DFT results

| Crystal | Case | Functional | Remark | Core-level Si 2p3/2 binding energy (from the vacuum level of the adsorbate-free surface, calibrated to one measured line) [eV] | Core-level Si 2p3/2 binding-energy shift (relative to the substrate's own line) [eV] | Initial-state part of the Si 2p3/2 shift (relative to the substrate's own line) [eV] | Final-state (screening) part of the Si 2p3/2 shift (relative to the substrate's own line) [eV] |
|---|---|---|---|---|---|---|---|
| 2×1-reconstructed Si(100) slab with both atoms of every dimer singly H-terminated | surface Si atom (bonded to 3 Si, and to Al of the adsorbate; 0.1 Å above the adsorbate-free surface's top heavy atom) beside reacted Al(NMe2)3 (turned into C6H19AlN3 (with H from the slab, on Si)), coverage 0.85 per nm² | r2SCAN ΔSCF on r2SCAN+rVV10 geometries | its lab check passed, but had no case like this; other products may be lower | 103.51 | -0.34 | -0.43 | 0.09 |